Cu2SnSTeSe (space group P2_1) by TM (remark: doubtful: it includes the strain energy of another functional's geometry) => heat of formation -0.16 eV/atom
Ag2LiAsTe4 (space group I-4) by optB88-vdW (remark: doubtful: it includes the strain energy of another functional's geometry) => heat of formation -0.11 eV/atom